Simulation summary

Calculations on the (010) face of CrRh2 (Cmcm) (13.7 Å film) with r2SCAN+rVV10 yield a workfunction of 5.05 eV. Calculations on a (0001) surface slab of Ir4Co (about 11 Å thick ({111} on the underlying cubic axes), with Pt for the outermost Ir) with LDA+SOC yield a workfunction of 5.92 eV. Calculations on the (110) surface of Ir2PdGa3 (P4/mmm) (10.3 Å film) with v2-sregTM yield a workfunction of 4.94 eV. With vdW-DF2, we obtain for the (001) face of Ta5Ru6Cu (Immm) (6.6 Å film) a workfunction of 5.09 eV. With rev-vdW-DF2, we obtain for the (110) face of TiMoSi4 (C2/m) (10.1 Å film) a workfunction of 4.10 eV. With PBEsol, we obtain for the (010) face of Ag3O4 (P2_1/c) (9.2 Å film) a workfunction of 6.13 eV. Calculations on the (101) face of Sr6Sb3O2 (I4/mmm) (9.7 Å film) with r2SCAN yield a workfunction of 3.12 eV. Calculations on the (100) surface of Ca2Rh2Sb (C2/c) (14.4 Å film) with HISS yield a workfunction of 3.23 eV.